First-principles data

We ran HSE06//r²SCAN+rVV10 on the removal of one surface atom as H2O(g) on aminated monoclinic HfO2(001), with 3.8 bridging NH2 and 3.8 bridging OH per nm², after adsorbing 5.7 HF per nm² (1.05 nm² cell) (remark: not checked against measurements; a rebuilt layer, which a real surface needn't reach; an upper bound; the starting surface has a lower form) and found that its energy required for removal at the least strongly held site found, any ligands being taken from the surface is 1.43 eV.